Calculations on Rh-on-Rh(111) thermal ALD (RhCp(CO)2 → NH$_{3}$ → H$_{2}$) (doses: 10 Pa for 2 s then 100 Pa for 10 s then 100 Pa for 10 s, with 5 s purges) with a mean-field microkinetic model on optB88-vdW//rev-vdW-DF2 (worse than guessing on published processes) (remark: this model missed its lab check; the model has no sink for the precursor's carbon, so any that stays limits growth; self-limited growth, with solid C favoured; not yet steady) yield a net Rh growth per cycle at 200 °C of 0.23 atoms/nm².